Computed values

| compound | system | theory | shortest In–H interatomic distance [angstrom] | interatomic distance d(In-As) [angstrom] |
|---|---|---|---|---|
| gaseous InH3(AsH3)⁻ | doublet, rearranged, anion of: (arsine)trihydridoindium | ωB97X-D3(BJ) | 1.771 | 3.916 |